{"formula": "AgPd2AuO4", "sg": "P2/m", "case": "V(Pd)⁰ (4-fold site), 24-atom cell, from the pure elements", "xc": "GGA-PBEsol", "ΔEf [eV]": 2.01}
{"formula": "MgZr3N", "sg": "Cmcm", "case": "Zr(Mg)⁰, 30-atom cell, from the pure elements", "xc": "PET-OMat-S (machine-learned potential)", "ΔEf [eV]": 0.07}
{"formula": "ordered In0.2Ga0.2Al0.6Sb", "sg": "R3m", "case": "(11-20) surface, 4.4 Å film", "xc": "DFT-LDA", "remark": "doubtful: it includes the strain energy of another functional's geometry", "surface energy per unit area [J/m2]": 0.57}
{"formula": "InGa3BP5", "sg": "R3m", "case": "Al(In), 1 in 7", "xc": "HSE", "calculated maximum bandgap in the neighbourhood of the Fermi energy [eV]": 1.054, "calculated energy gap between occupied and unoccupied states [eV]": 1.054}